[r2SCAN+rVV10] Zr2CI2 in P-3m1: crystal density = 6.49 g cm⁻³, energy relative to competing phases = -1 meV atom⁻¹, cohesive energy Ec = 5.59 eV atom⁻¹, Fermi-level density of states = 0.15 per eV per atom
[r2SCAN] LaPt2H2 in P6/mmm: crystal density = 12.48 g cm⁻³, energy relative to competing phases = 53 meV atom⁻¹, cohesive energy Ec = 4.72 eV atom⁻¹, Fermi-level density of states = 0.38 per eV per atom
[PBE] Ti7O6N3 in P-6, spin-unpolarized: crystal density = 5.07 g cm⁻³, cohesive energy Ec = 6.70 eV atom⁻¹, Fermi-level density of states = 0.41 per eV per atom
[r2SCAN] Lu2Os3Al in P63/mmc, no spin: crystal density = 15.15 g cm⁻³, cohesive energy Ec = 6.58 eV atom⁻¹, Fermi-level density of states = 0.87 per eV per atom